1. perovskite YGaO₃ (space group #62), (001)-oriented surface, film thickness 10.5 Å: r2SCAN meta-GGA ionization potential 6.36 eV
2. K4CdBi2 (space group R-3m), (11-20) surface, 12.2 Å film: N12-SX ionization potential 2.95 eV
3. GaAl₄N₅ (space group #82), (100)-oriented surface, film thickness 3.5 Å: HSE06 hybrid DFT ionization potential 6.16 eV
4. NiTa2S6 (space group C2/m), sheet, 2 layers: HSE12s ionization potential 6.05 eV
5. MgZn2N2 (space group P-3m1), (11-20) surface, 6.6 Å film: HISS ionization potential 5.30 eV
6. Hg₂Zn₃S₂Te₃ (space group #44), (010)-oriented surface, film thickness 8.5 Å: HSE06 hybrid DFT ionization potential 5.21 eV
7. Li₂ReBr₆ (space group #162), freestanding sheet, 2 ML: DFT-LDA (remark: not the ground state) ionization potential 6.19 eV
8. 16H polytype of cadmium diiodide (space group #186), freestanding sheet, 1L: DFT-LDA ionization potential 6.41 eV
9. KScSe₂ (space group #160), (112̄0)-oriented surface, film thickness 5.9 Å: optB88-vdW ionization potential 4.47 eV
10. Ga6PAs5 (space group C2), (100) surface, 6.0 Å film: PBEsol+D3(BJ) ionization potential 5.17 eV
11. Sn₂HfSiO₆ (space group #146), freestanding sheet, 4 ML: DFT-LDA (remark: doubtful) ionization potential 4.66 eV
12. CdSn3Se4 (space group R-3m), (10-10) surface, 3.6 Å film: GGA-PBEsol ionization potential 4.55 eV
13. InGa₃N₂As₂ (space group #8), (010)-oriented surface, film thickness 9.0 Å: r2SCAN meta-GGA ionization potential 4.69 eV
14. Ba₂TaN₃ (space group #15), (001)-oriented surface, film thickness 13.2 Å: GGA-PBEsol ionization potential 3.69 eV
15. BaO₆Cl₂ (space group #43), (010)-oriented surface, film thickness 10.0 Å: r2SCAN meta-GGA ionization potential 7.41 eV
16. TlPtAsO₆ (space group #149), (112̄0)-oriented surface, film thickness 7.6 Å: DFT-LDA ionization potential 6.92 eV
17. Fr₂Se, (110)-cut slab, ca. 15 Å thick, outermost francium exchanged for potassium: GGA-PBEsol ionization potential 3.62 eV
18. Bi₂S₂Te (space group #166), freestanding sheet, 2 ML: r²SCAN+rVV10 ionization potential 6.38 eV
19. zinc tetracyanidoborate, neutral C-on-N antisite (site 2 of 2) in a sheet, 19 atoms per supercell: GGA-PBEsol (remark: doubtful) ionization potential 9.42 eV
20. PbAt₂ (space group #166), freestanding sheet, 2 ML: DFT-LDA ionization potential 6.10 eV
21. RbInPo (space group #63), (110)-oriented surface, film thickness 8.9 Å: r2SCAN meta-GGA ionization potential 4.18 eV
22. GaAl4P2As3 (space group R3m), (11-20) surface, 4.0 Å film: DFT-LDA ionization potential 5.90 eV
23. Hg₅Se₂Te₃ (space group #119), (100)-oriented surface, film thickness 9.0 Å: GGA-PBEsol ionization potential 4.99 eV
24. KCdSbCl₆ (space group #149), (112̄0)-oriented surface, film thickness 13.7 Å: r2SCAN meta-GGA ionization potential 6.88 eV
25. BaZnSe₂ (space group #62), (001)-oriented surface, film thickness 22.8 Å: GGA-PBEsol ionization potential 4.97 eV
26. In₃Al₂P₃Sb₂ (space group #160), (112̄0)-oriented surface, film thickness 8.4 Å: r2SCAN meta-GGA ionization potential 5.23 eV
27. CdZn2S2Te (space group P3m1), (11-20) surface, 8.1 Å film: SG4 ionization potential 5.39 eV
28. Ba₂SeTe (space group #59), (010)-oriented surface, film thickness 16.9 Å: GGA-PBEsol ionization potential 4.20 eV
29. Ba₂TiSe₄ (space group #139), (100)-oriented surface, film thickness 4.9 Å: r2SCAN meta-GGA ionization potential 4.64 eV
30. Rb₂PBr₅ (space group #107), (100)-oriented surface, film thickness 15.4 Å: HSE06 hybrid DFT ionization potential 6.31 eV
31. Pb2Ti3O8 (space group C2/m), (110) surface, 10.6 Å film: HSE06 hybrid DFT ionization potential 6.20 eV
32. Cu₂SiTe₃ (space group #9), (010)-oriented surface, film thickness 12.5 Å: HISS ionization potential 5.69 eV